formula; symmetry; case; functional; result
SnGeSi12; R3m, No. 160; +1.5% biaxial strain in the (0001) plane, other dimensions held; PET-MAD-S 1.6 (machine-learned potential); "energy relative to the unstrained structure 5.858 meV per atom; average in-plane normal stress (+ tensile, − compressive) 2.838 GPa"
Sr2Cs5As3; I4/mmm, No. 139; +1.5% biaxial strain in the (100) plane; DFT-PBE; "energy relative to the unstrained structure 1.334 meV per atom; average in-plane normal stress (+ tensile, − compressive) 0.327 GPa"
zinc-blende indium phosphide; -; +2% uniaxial strain along [111]; Vashishta (force field); "energy relative to the unstrained structure 3.015 meV per atom; stress along the uniaxial loading direction (positive for tension) 1.936 GPa"
cinnabar-type CdTe; P3121; +0.75% biaxial strain in the (0001) plane; Stillinger-Weber (force field); "energy relative to the unstrained structure 0.427 meV per atom; average in-plane normal stress (+ tensile, − compressive) 0.278 GPa"
Ge3SiO8; P2, No. 3; +1% biaxial strain in the (001) plane; PET-OMat-S (machine-learned potential); "energy relative to the unstrained structure 2.399 meV per atom; average in-plane normal stress (+ tensile, − compressive) 4.126 GPa"
GaInN2; Cm, No. 8; +1.6% uniaxial strain along [100]; PET-OMat-S (machine-learned potential); "energy relative to the unstrained structure 2.058 meV per atom; stress along the uniaxial loading direction (positive for tension) 2.992 GPa"
Ti3HfGe2Si6; P2, No. 3; +1.5% biaxial strain in the (001) plane; MACE-MPA-0 (machine-learned potential); "energy relative to the unstrained structure 6.074 meV per atom; average in-plane normal stress (+ tensile, − compressive) 4.140 GPa"
GaSe; -; sheet, -0.8% biaxial strain in its plane; DFT-PBEsol; "energy relative to the unstrained structure 1.405 meV per atom; mean in-plane 2D stress (positive = tensile) -0.785 N/m"
NbTaAs2; Imm2, No. 44; +1% biaxial strain in the (001) plane, other dimensions held; DFT-PBEsol; "energy relative to the unstrained structure 4.545 meV per atom; average in-plane normal stress (+ tensile, − compressive) 4.343 GPa"
SnMgAs2; R3m, No. 160; +1.5% uniaxial strain along [11-20], other dimensions held; DFT-PBE; "energy relative to the unstrained structure 1.954 meV per atom; stress along the uniaxial loading direction (positive for tension) 1.126 GPa"
W4SSe7; Cm, No. 8; +1.5% uniaxial strain along [100]; PBE+D3(BJ); "energy relative to the unstrained structure 0.719 meV per atom; stress along the uniaxial loading direction (positive for tension) 0.828 GPa"
In3GaTe4; I422; +3% biaxial strain in the (110) plane, other dimensions held; DFT (LDA); "energy relative to the unstrained structure 12.48 meV per atom; average in-plane normal stress (+ tensile, − compressive) 2.077 GPa"
Y2LuLaO6; Pm, No. 6; -2% uniaxial strain along [010]; DFT-PBEsol; "energy relative to the unstrained structure 1.404 meV per atom; stress along the uniaxial loading direction (positive for tension) -1.595 GPa"
HfWCr2N4; P3m1, No. 156; -1% biaxial strain in the (0001) plane; SevenNet-l3i5 (machine-learned potential); "energy relative to the unstrained structure 2.003 meV per atom; average in-plane normal stress (+ tensile, − compressive) -3.169 GPa"
InS (indium monosulfide); C2/m, No. 12; +3% biaxial strain in the (010) plane; PBE+D3(BJ); "energy relative to the unstrained structure 11.73 meV per atom; average in-plane normal stress (+ tensile, − compressive) 2.702 GPa"
CuAu-ordered Ga2AsP; P-4m2, No. 115; +3% biaxial strain in the (001) plane; DFT-PBEsol; "energy relative to the unstrained structure 14.25 meV per atom; average in-plane normal stress (+ tensile, − compressive) 3.386 GPa"